Relaxed structures from a DFT study of interstitial O near the interface of SiO2 on Si(001)

They can include metastable forms and reference structures, such as a clean host or a free molecule. Learned potentials proposed many of the starting structures, and made any amorphous part.

A periodic cell (H6O87Si166), relaxed in r2SCAN:
259
Lattice="12.1738 0 0 0 12.1738 0 -0.3008 0.1299 29.8115" pbc="T T T"
O 5.971 6.085 0.093
Si 9.355 11.277 0.1
O 3.812 1.43 0.193
Si 2.459 8.97 0.391
O 10.409 10.105 0.446
Si 2.265 0.957 0.523
Si 4.485 5.567 0.635
Si 11.726 7.703 0.624
Si 7.105 10.6 0.611
Si 5.289 1.951 0.693
Si 11.908 3.935 0.719
Si 7.458 6.635 0.662
Si 9.561 3.301 0.881
O 9.883 0.313 1.022
Si 2.33 11.02 1.65
Si 3.507 7.358 1.807
Si 6.11 0.109 1.92
Si 1.116 2.462 1.938
Si 7.19 8.618 1.905
Si 10.903 9.468 1.899
Si 8.41 4.983 2.025
Si 12.1 5.894 1.973
Si 4.822 3.758 2.076
Si 9.663 1.417 2.215
Si 0.519 10.478 3.116
Si 4.166 11.591 3.139
Si 5.308 8.042 3.212
Si 2.913 3.167 3.315
Si 1.761 6.663 3.253
Si 9.026 9.135 3.297
Si 7.801 0.721 3.43
Si 11.582 1.818 3.442
Si 6.646 4.307 3.413
Si 10.243 5.583 3.373
Si 1.146 8.623 4.474
Si 3.539 1.246 4.564
Si 5.961 6.215 4.608
Si 4.745 9.829 4.616
Si 10.871 3.71 4.687
Si 2.348 4.936 4.731
Si 9.639 7.389 4.72
Si 8.438 10.99 4.66
Si -0.047 12.144 4.71
Si 7.21 2.506 4.8
Si 11.53 8.095 5.908
Si 1.771 0.639 6.024
Si 5.328 1.857 6.022
Si 4.194 5.546 6.037
Si 7.761 6.801 6.001
Si 2.925 9.175 5.962
Si 6.584 10.402 5.997
Si 10.257 11.605 6.034
Si 9.072 3.111 6.09
Si 0.493 4.341 6.061
Si 8.364 4.976 7.343
Si -0.067 6.292 7.253
Si 5.978 0.042 7.379
Si 9.67 1.257 7.416
Si 1.122 2.472 7.395
Si 4.77 3.692 7.389
Si 3.547 7.361 7.381
Si 7.183 8.595 7.395
Si 10.874 9.801 7.399
Si 2.355 10.979 7.378
Si 10.192 5.847 8.512
Si 7.812 0.669 8.735
Si 2.956 3.065 8.749
Si 1.723 6.7 8.738
Si 9.014 9.231 8.746
Si 11.535 1.709 8.783
Si 6.6 4.299 8.758
Si 5.377 7.947 8.762
Si 0.55 10.334 8.755
Si 4.171 11.571 8.751
O 10.904 4.654 9.346
Si 3.566 1.233 10.104
Si 7.238 2.479 10.117
Si 2.344 4.864 10.121
Si 5.971 6.103 10.134
Si 9.586 7.415 10.115
Si 1.131 8.505 10.098
Si 4.782 9.763 10.123
Si 8.421 11.041 10.108
Si -0.036 12.113 10.154
Si 11.033 3.379 10.335
Si 11.475 7.885 11.448
Si 1.77 0.617 11.512
Si 5.401 1.836 11.452
Si 9.054 3.034 11.531
Si 4.155 5.478 11.517
Si 7.812 6.67 11.499
Si 2.952 9.11 11.452
Si 6.612 10.383 11.469
Si 10.265 11.582 11.478
Si 0.657 4.162 11.608
Si -0.036 6.052 12.815
Si 7.19 8.528 12.799
Si 10.837 9.717 12.787
Si 2.349 10.921 12.796
Si 6.003 12.207 12.839
Si 9.689 1.234 12.875
Si 4.812 3.622 12.859
Si 8.46 4.85 12.922
Si 3.533 7.323 12.866
Si 1.26 2.396 12.999
Si 8.993 9.16 14.14
Si 0.504 10.295 14.109
Si 7.832 0.698 14.195
Si 10.361 5.483 14.206
Si 5.376 7.955 14.18
Si 4.157 11.525 14.157
Si 11.511 1.863 14.255
Si 6.589 4.209 14.284
Si 1.733 6.67 14.257
Si 3.108 2.968 14.353
Si 5.984 6.141 15.506
Si 9.727 7.369 15.46
Si 8.373 11.02 15.469
Si -0.091 12.114 15.457
Si 2.514 4.867 15.618
Si 1.056 8.516 15.579
Si 4.787 9.755 15.577
Si 3.624 1.061 15.677
Si 10.93 3.686 15.66
Si 7.161 2.366 15.759
Si 7.948 6.561 16.675
Si 2.838 9.323 16.84
Si 6.454 10.892 16.817
Si 10.283 11.405 16.753
Si 1.789 12.246 16.841
Si 8.895 3.524 16.907
Si 0.693 4.3 16.943
Si 11.257 8.434 16.911
Si 5.57 1.018 17.035
Si 4.313 5.55 17.034
O 8.289 5.031 17.153
O 10.732 9.924 17.29
O 2.331 10.788 17.356
O 0.424 5.759 17.617
H 4.804 4.321 17.73
H 10.032 0.121 17.919
O 7.853 7.59 17.939
O 1.277 0.736 18.238
O 1.044 3.323 18.207
O 3.075 8.394 18.184
O 6.898 10.129 18.215
O 9.234 3.071 18.447
O 11.359 7.816 18.421
Si 4.151 7.272 18.675
Si 7.039 8.642 18.846
Si 11.723 6.314 18.856
O 10.382 5.437 18.979
O 5.544 8.046 18.993
Si 1.596 2.075 19.068
Si 4.624 1.343 19.222
O 3.208 2.181 19.25
Si 9.676 4.128 19.605
O 4.346 12.016 19.817
O 5.624 2.146 20.216
O 0.418 6.29 20.197
O 3.715 6.693 20.153
O 7.848 8.778 20.235
O 8.409 4.633 20.443
O 0.802 1.97 20.476
O 10.771 3.405 20.512
H 2.14 11.014 20.589
O 6.07 5.703 20.809
O 10.6 0.862 21.144
O 8.008 1.465 21.07
H 2.416 7.929 21.097
O 8.721 11.136 21.112
Si 3.471 11.388 21.057
Si 11.547 2.187 21.201
Si 4.709 6.345 21.408
Si 6.566 2.028 21.526
Si 7.28 4.921 21.537
Si 8.132 9.691 21.542
Si 9.115 0.43 21.641
Si 0.544 6.919 21.676
O 4.211 10.089 21.677
O 1.727 8.012 21.765
O 6.753 3.512 22.145
O 11.33 7.641 22.065
O 3.361 0.349 22.211
O 5.076 7.696 22.204
O 4.005 5.24 22.349
O 6.729 9.824 22.322
O 9.211 9.044 22.534
O 5.878 1.07 22.647
Si 5.242 9.257 22.588
O 11.781 2.642 22.735
O 0.782 5.656 22.659
O 7.789 5.85 22.764
Si 4.35 1.132 23.215
O 3.91 2.681 23.18
O 9.98 4.581 23.201
Si 10.406 8.238 23.233
O 9.02 0.519 23.257
Si 3.878 4.225 23.603
Si 10.998 3.509 23.857
Si 8.964 5.657 23.861
O 9.749 7.043 24.117
Si 1.075 5.292 24.196
O 11.304 9.152 24.231
O 4.98 9.435 24.186
O 2.456 4.486 24.312
O 11.287 0.237 24.459
Si 9.835 0.932 24.581
O 4.254 0.449 24.686
O 10.076 2.521 24.74
O 5.045 4.506 24.698
O -0.096 4.311 24.754
O 1.134 6.658 25.041
O 1.695 12.005 24.955
O 4.813 7.055 25.12
O 8.388 5.115 25.261
Si 5.437 8.512 25.442
O 7.064 8.504 25.59
Si 0.218 12.169 25.599
Si 11.183 9.39 25.839
Si 3.085 12.284 25.755
O 9.04 0.451 25.88
Si 4.948 5.63 25.862
O 9.588 9.445 26.091
O -0.24 10.764 26.303
O 0.311 1.337 26.548
Si 1.116 7.384 26.482
O 2.26 8.53 26.488
O 11.863 8.147 26.644
Si 8.071 9.276 26.609
O 2.907 1.407 26.72
Si 7.751 5.085 26.738
O 3.306 11.014 26.725
O 3.675 5.282 26.773
O 6.284 5.761 26.752
O 7.446 10.758 26.814
O 4.818 8.98 26.868
O 7.457 3.563 27.177
Si 3.323 9.485 27.243
Si 8.259 12.11 27.173
Si 1.554 1.948 27.439
O 1.748 3.568 27.595
O 1.383 6.226 27.604
O 7.245 1.048 27.744
Si 2.474 5.022 27.812
O 8.737 5.883 27.752
O 8.166 8.479 28.01
O 9.313 11.768 28.35
Si 7.278 2.527 28.395
Si 8.736 7.162 28.782
O 3.02 9.387 28.832
O 1.263 1.238 28.869
H -0.166 4.305 29.122
O 5.891 2.639 29.239
H 6.015 10.532 29.178
O 8.559 2.796 29.338
O 3.156 5.152 29.278
O 10.264 7.437 29.314
O 0.66 8.485 29.799

A periodic cell (H6O87Si166, charge +1, net moment 1 μB), relaxed in r2SCAN:
259
Lattice="12.1738 0 0 0 12.1738 0 -0.3008 0.1299 29.8115" pbc="T T T"
O 5.951 6.049 0.085
Si 9.35 11.239 0.093
O 3.79 1.382 0.206
Si 2.447 8.941 0.382
Si 2.239 0.922 0.52
O 10.402 10.072 0.463
Si 4.461 5.541 0.615
Si 7.439 6.603 0.644
Si 11.713 7.666 0.613
Si 7.1 10.556 0.602
Si 5.273 1.915 0.674
Si 11.884 3.901 0.714
Si 9.534 3.272 0.878
O 9.871 0.285 1.009
Si 2.304 10.974 1.675
Si 3.497 7.33 1.813
Si 6.093 0.065 1.902
Si 1.09 2.43 1.942
Si 7.176 8.572 1.904
Si 10.888 9.421 1.909
Si 8.391 4.957 2.02
Si 12.082 5.857 1.978
Si 4.796 3.727 2.056
Si 9.64 1.381 2.205
Si 4.155 11.553 3.131
Si 1.743 6.635 3.245
Si 5.299 8.004 3.217
Si 0.497 10.406 3.15
Si 2.897 3.132 3.301
Si 9.013 9.06 3.298
Si 7.778 0.671 3.413
Si 11.557 1.774 3.439
Si 6.615 4.278 3.39
Si 10.223 5.545 3.374
Si 1.106 8.542 4.542
Si 3.524 1.21 4.556
Si 5.954 6.174 4.621
Si 4.728 9.793 4.618
Si 8.406 10.923 4.629
Si 10.85 3.669 4.687
Si 2.335 4.909 4.713
Si 12.105 12.1 4.713
Si 7.17 2.468 4.763
Si 9.632 7.331 4.756
Si 1.756 0.609 6.015
Si 5.304 1.831 6.013
Si 9.024 3.059 6.049
Si 0.494 4.302 6.037
Si 4.169 5.525 6.027
Si 7.758 6.735 6.028
Si 11.507 7.961 6.021
Si 2.91 9.154 5.968
Si 6.571 10.353 5.996
Si 10.221 11.504 5.991
Si 9.587 1.16 7.31
Si 1.101 2.454 7.368
Si 4.729 3.67 7.375
Si 8.363 4.897 7.369
Si 12.085 6.123 7.398
Si 3.549 7.352 7.377
Si 7.192 8.552 7.407
Si 10.868 9.752 7.418
Si 2.336 10.964 7.38
Si 5.951 12.179 7.363
Si 11.392 1.778 8.625
Si 7.777 0.617 8.716
Si 6.555 4.269 8.746
Si 10.197 5.535 8.686
Si 4.145 11.572 8.747
Si 2.919 3.08 8.755
Si 1.744 6.729 8.761
Si 5.379 7.937 8.768
Si 9.036 9.138 8.774
Si 0.514 10.412 8.768
Si 10.582 3.567 9.892
Si 12.07 0.085 10.117
Si 3.519 1.238 10.098
Si 7.115 2.422 10.088
Si 2.476 4.945 10.132
Si 6.027 6.109 10.136
Si 9.657 7.302 10.138
Si 1.135 8.565 10.096
Si 4.784 9.771 10.118
Si 8.425 10.997 10.096
O 11.814 3.713 10.932
Si 8.905 3.066 11.43
Si 1.72 0.695 11.502
Si 5.326 1.833 11.46
Si 7.845 6.694 11.514
Si 11.507 7.929 11.464
Si 2.956 9.152 11.458
Si 6.607 10.404 11.467
Si 10.244 11.636 11.454
Si 4.248 5.528 11.553
Si 0.892 4.366 11.724
Si 6.008 0.061 12.838
Si 9.698 1.329 12.8
Si 7.207 8.563 12.792
Si 10.849 9.778 12.76
Si 2.344 10.987 12.774
Si 4.848 3.65 12.878
Si 8.475 4.87 12.906
Si 0.053 6.184 12.897
Si 3.569 7.375 12.879
Si 1.344 2.485 13.035
Si 9.015 9.209 14.123
Si 0.513 10.341 14.099
Si 7.856 0.767 14.16
Si 11.534 1.94 14.201
Si 10.402 5.51 14.187
Si 5.407 8.001 14.197
Si 4.157 11.569 14.155
Si 6.628 4.237 14.298
Si 1.808 6.753 14.336
Si 3.17 3.016 14.405
Si 9.747 7.408 15.429
Si 8.395 11.081 15.431
Si -0.075 12.18 15.413
Si 6.007 6.174 15.507
Si 1.086 8.597 15.603
Si 4.801 9.806 15.578
Si 3.666 1.1 15.696
Si 10.966 3.724 15.653
Si 2.559 4.916 15.663
Si 7.192 2.398 15.769
Si 7.979 6.598 16.671
Si 10.302 11.467 16.722
Si 1.796 0.141 16.826
Si 6.487 10.938 16.805
Si 8.935 3.56 16.903
Si 11.264 8.484 16.906
Si 2.857 9.402 16.872
Si 0.715 4.351 16.963
Si 5.605 1.049 17.053
O 8.331 5.071 17.136
Si 4.356 5.601 17.067
O 10.745 9.982 17.253
O 2.355 10.872 17.372
O 0.404 5.819 17.597
H 4.852 4.381 17.773
H 10.052 0.18 17.888
O 7.876 7.62 17.934
O 1.235 0.82 18.193
O 1.066 3.406 18.248
O 3.098 8.459 18.201
O 6.951 10.162 18.186
O 9.279 3.112 18.44
O 11.341 7.868 18.413
Si 4.174 7.334 18.691
Si 7.071 8.682 18.841
Si 11.725 6.369 18.857
O 10.393 5.484 19.007
O 5.569 8.108 18.992
Si 1.594 2.119 19.072
Si 4.63 1.352 19.235
O 3.21 2.181 19.238
Si 9.698 4.16 19.616
O 4.359 12.021 19.818
O 5.615 2.163 20.232
O 0.453 6.361 20.175
O 3.733 6.741 20.157
O 7.873 8.812 20.23
O 8.411 4.639 20.436
O 0.808 1.988 20.479
O 10.792 3.438 20.522
H 2.152 11.018 20.578
O 6.075 5.713 20.8
O 10.599 0.888 21.135
O 8.002 1.473 21.063
H 2.424 7.99 21.145
O 8.739 11.151 21.131
Si 3.481 11.386 21.056
Si 11.552 2.206 21.206
Si 4.72 6.357 21.409
Si 6.567 2.04 21.535
Si 7.284 4.931 21.532
Si 9.118 0.453 21.644
Si 8.141 9.709 21.552
Si 0.551 6.947 21.676
O 4.213 10.082 21.674
O 1.733 8.036 21.813
O 6.758 3.526 22.148
O 11.324 7.65 22.053
O 3.37 0.344 22.211
O 5.096 7.697 22.219
O 4.006 5.244 22.331
O 6.731 9.84 22.32
O 9.204 9.044 22.549
O 0.774 5.663 22.637
Si 5.249 9.262 22.593
O 5.881 1.081 22.658
O 11.784 2.642 22.746
O 7.794 5.863 22.756
Si 4.35 1.136 23.217
O 3.902 2.682 23.168
O 9.967 4.563 23.205
Si 10.405 8.234 23.232
O 9.02 0.558 23.258
Si 3.874 4.228 23.585
Si 10.999 3.509 23.868
Si 8.962 5.653 23.858
O 9.76 7.031 24.115
Si 1.072 5.303 24.175
O 11.306 9.145 24.23
O 4.984 9.435 24.191
O 2.452 4.496 24.292
O 11.282 0.223 24.454
Si 9.84 0.936 24.588
O 4.248 0.455 24.69
O -0.096 4.329 24.75
O 5.04 4.506 24.683
O 10.099 2.52 24.771
O 1.137 6.67 25.019
O 1.692 11.992 24.956
O 4.792 7.049 25.129
O 8.373 5.11 25.253
Si 5.429 8.501 25.443
O 7.057 8.477 25.591
Si 0.213 12.153 25.595
Si 11.179 9.379 25.836
Si 3.081 12.276 25.756
O 9.043 0.439 25.881
Si 4.935 5.617 25.855
O 9.583 9.425 26.087
O -0.247 10.752 26.305
O 0.298 1.319 26.547
Si 1.11 7.377 26.467
O 2.255 8.521 26.493
O 11.858 8.135 26.643
Si 8.067 9.254 26.601
O 2.897 1.393 26.73
Si 7.734 5.062 26.726
O 3.304 11.007 26.729
O 3.666 5.25 26.767
O 6.269 5.74 26.751
O 7.441 10.736 26.805
O 4.816 8.972 26.873
O 7.441 3.538 27.163
Si 3.319 9.477 27.241
Si 8.259 12.084 27.165
Si 1.537 1.929 27.437
O 1.725 3.548 27.6
O 1.369 6.209 27.583
O 7.244 1.017 27.746
O 8.722 5.851 27.749
Si 2.455 5.003 27.794
O 8.162 8.459 28.007
O 9.308 11.725 28.345
Si 7.261 2.502 28.378
Si 8.722 7.135 28.767
O 3.011 9.377 28.835
O 1.244 1.216 28.87
H -0.18 4.269 29.12
O 5.867 2.604 29.22
H 6.013 10.469 29.171
O 8.532 2.779 29.336
O 3.126 5.141 29.268
O 10.25 7.402 29.312
O 0.651 8.447 29.803

A periodic cell (H6O87Si166), relaxed in r2SCAN:
259
Lattice="12.1738 0 0 0 12.1738 0 -0.3008 0.1299 29.8115" pbc="T T T"
O 5.981 6.027 0.077
Si 9.38 11.226 0.094
O 3.822 1.368 0.202
Si 2.478 8.923 0.393
O 10.443 10.064 0.447
Si 2.272 0.903 0.53
Si 4.494 5.524 0.629
Si 7.466 6.579 0.647
Si 11.746 7.644 0.613
Si 7.137 10.538 0.605
Si 5.3 1.901 0.689
Si 11.919 3.881 0.721
Si 9.571 3.256 0.881
O 9.894 0.271 1.011
Si 2.341 10.955 1.66
Si 3.533 7.313 1.818
Si 6.141 0.055 1.897
Si 1.128 2.411 1.943
Si 7.205 8.548 1.895
Si 10.922 9.399 1.892
Si 8.423 4.937 2.022
Si 12.114 5.84 1.973
Si 4.831 3.713 2.068
Si 9.674 1.369 2.209
Si 0.531 10.379 3.133
Si 4.207 11.526 3.109
Si 5.342 7.982 3.231
Si 2.928 3.119 3.313
Si 1.776 6.61 3.252
Si 9.043 9.034 3.281
Si 7.816 0.668 3.426
Si 11.593 1.756 3.44
Si 6.657 4.26 3.407
Si 10.257 5.523 3.374
Si 3.594 1.183 4.516
Si 1.133 8.52 4.532
Si 6.005 6.156 4.641
Si 4.766 9.781 4.614
Si 8.43 10.893 4.603
Si 10.887 3.651 4.687
Si 2.364 4.894 4.73
Si 9.657 7.311 4.745
Si -0.03 12.066 4.684
Si 7.227 2.466 4.795
Si 1.841 0.535 5.94
Si 10.257 11.445 5.947
Si 5.344 1.822 6.017
Si 4.209 5.509 6.037
Si 11.53 7.925 6.008
Si 2.946 9.123 5.956
Si 6.604 10.354 6
Si 9.095 3.045 6.093
Si 0.519 4.266 6.058
Si 7.813 6.712 6.062
Si 9.659 1.088 7.273
Si 1.225 2.364 7.27
Si 4.778 3.665 7.389
Si 8.448 4.893 7.44
Si -0.075 6.107 7.41
Si 3.576 7.334 7.377
Si 7.208 8.551 7.405
Si 10.883 9.715 7.401
Si 2.382 10.93 7.363
Si 6.004 12.19 7.379
Si 11.59 1.534 8.492
Si 7.843 0.668 8.727
Si 2.948 3.052 8.736
Si 1.762 6.699 8.748
Si 0.559 10.313 8.731
Si 4.181 11.567 8.741
Si 6.596 4.292 8.766
Si 10.222 5.684 8.79
Si 5.388 7.945 8.769
Si 9.02 9.212 8.77
O 11.044 2.816 9.307
Si 3.573 1.24 10.092
Si 7.251 2.498 10.121
Si 2.356 4.882 10.115
Si 5.979 6.112 10.145
Si 1.135 8.509 10.099
Si 4.785 9.772 10.122
Si 8.421 11.046 10.107
Si -0.033 12.121 10.096
Si 9.591 7.429 10.174
Si 10.777 4.029 10.336
Si 5.399 1.867 11.444
Si 10.258 11.669 11.446
Si 1.742 0.679 11.472
Si 4.152 5.509 11.523
Si 7.786 6.726 11.54
Si 11.469 7.977 11.479
Si 2.942 9.156 11.451
Si 6.601 10.426 11.472
Si 8.982 3.209 11.581
Si 0.574 4.375 11.56
Si 5.989 0.078 12.839
Si 9.679 1.348 12.824
Si 7.167 8.591 12.817
Si 10.823 9.821 12.785
Si 2.325 10.989 12.777
Si 1.167 2.509 12.896
Si 4.8 3.661 12.855
Si -0.04 6.188 12.881
Si 3.519 7.369 12.869
Si 8.381 4.946 13.015
Si 8.983 9.233 14.138
Si 0.493 10.364 14.109
Si 4.131 11.582 14.145
Si 7.827 0.777 14.166
Si 11.486 1.936 14.229
Si 10.34 5.56 14.233
Si 5.352 8.01 14.192
Si 3.037 3.038 14.289
Si 6.524 4.27 14.339
Si 1.735 6.76 14.304
Si -0.11 12.188 15.437
Si 5.938 6.206 15.542
Si 9.704 7.449 15.477
Si 8.362 11.1 15.454
Si 3.581 1.135 15.639
Si 2.492 4.92 15.616
Si 1.04 8.604 15.605
Si 4.755 9.816 15.576
Si 10.916 3.743 15.659
Si 7.14 2.419 15.764
Si 7.923 6.62 16.682
Si 10.269 11.481 16.745
Si 1.763 0.152 16.824
Si 6.434 10.951 16.796
Si 8.881 3.58 16.903
Si 0.674 4.36 16.948
Si 11.234 8.51 16.929
Si 2.817 9.41 16.864
Si 5.531 1.071 17.011
O 8.283 5.091 17.148
Si 4.268 5.612 17.06
O 10.719 10.006 17.304
O 2.325 10.884 17.367
O 0.385 5.828 17.596
H 4.769 4.392 17.763
H 10.021 0.209 17.901
O 7.829 7.638 17.953
O 1.232 0.829 18.206
O 1.045 3.416 18.233
O 3.047 8.478 18.209
O 6.881 10.182 18.192
O 9.233 3.127 18.44
O 11.336 7.882 18.435
Si 4.114 7.342 18.691
Si 7.011 8.701 18.843
Si 11.707 6.376 18.855
O 10.371 5.494 19.001
O 5.515 8.109 18.99
Si 1.579 2.14 19.067
Si 4.603 1.367 19.211
O 3.192 2.211 19.252
Si 9.668 4.174 19.609
O 4.331 12.038 19.808
O 5.617 2.159 20.199
O 0.431 6.341 20.179
O 3.695 6.753 20.17
O 7.814 8.836 20.235
O 8.39 4.663 20.439
O 0.79 2.015 20.475
O 10.758 3.445 20.516
H 2.14 11.011 20.582
O 6.05 5.731 20.8
O 10.59 0.894 21.132
O 7.999 1.49 21.068
H 2.402 7.981 21.133
O 8.719 11.163 21.13
Si 3.466 11.401 21.051
Si 11.533 2.221 21.198
Si 4.696 6.376 21.411
Si 6.551 2.046 21.514
Si 7.256 4.942 21.529
Si 9.11 0.463 21.644
Si 8.121 9.722 21.553
Si 0.536 6.939 21.674
O 4.216 10.112 21.683
O 1.706 8.044 21.796
O 6.726 3.532 22.13
O 11.306 7.632 22.056
O 3.344 0.362 22.203
O 5.079 7.718 22.215
O 3.995 5.263 22.345
O 6.727 9.853 22.35
O 9.201 9.05 22.527
O 5.864 1.081 22.632
O 0.778 5.664 22.641
Si 5.241 9.279 22.603
O 11.765 2.657 22.738
O 7.766 5.861 22.763
Si 4.338 1.142 23.205
O 3.901 2.692 23.162
O 9.955 4.575 23.203
Si 10.389 8.235 23.227
O 9.023 0.559 23.259
Si 3.87 4.234 23.59
Si 10.986 3.519 23.865
Si 8.942 5.657 23.858
O 9.728 7.041 24.113
Si 1.071 5.301 24.18
O 11.3 9.139 24.223
O 4.976 9.437 24.202
O 2.446 4.486 24.298
O 11.291 0.239 24.456
Si 9.842 0.94 24.59
O 4.248 0.453 24.675
O -0.107 4.335 24.747
O 5.039 4.504 24.686
O 10.089 2.527 24.767
O 1.144 6.666 25.025
O 1.698 11.991 24.953
O 4.809 7.046 25.127
O 8.366 5.101 25.252
Si 5.439 8.5 25.447
O 7.066 8.481 25.59
Si 0.22 12.156 25.596
Si 11.186 9.374 25.831
Si 3.089 12.269 25.751
O 9.051 0.433 25.88
Si 4.944 5.616 25.861
O 9.592 9.421 26.086
O -0.242 10.75 26.293
Si 1.122 7.371 26.476
O 2.268 8.514 26.495
O 0.314 1.316 26.555
O 11.869 8.134 26.638
Si 8.078 9.247 26.609
O 2.912 1.386 26.724
Si 7.742 5.055 26.733
O 3.316 10.996 26.716
O 3.67 5.256 26.767
O 6.277 5.734 26.756
O 7.456 10.731 26.813
O 4.829 8.965 26.878
O 7.453 3.532 27.171
Si 3.332 9.47 27.247
Si 8.275 12.079 27.173
Si 1.558 1.92 27.448
O 1.748 3.541 27.602
O 1.379 6.201 27.588
O 7.26 1.013 27.749
O 8.741 5.846 27.74
Si 2.471 4.998 27.807
O 8.181 8.444 28.006
O 9.332 11.723 28.344
Si 7.283 2.496 28.391
Si 8.749 7.122 28.773
O 3.034 9.367 28.836
O 1.274 1.201 28.874
H -0.154 4.251 29.124
O 5.893 2.601 29.233
H 6.047 10.465 29.173
O 8.565 2.768 29.333
O 3.151 5.132 29.274
O 10.28 7.387 29.302
O 0.686 8.423 29.797
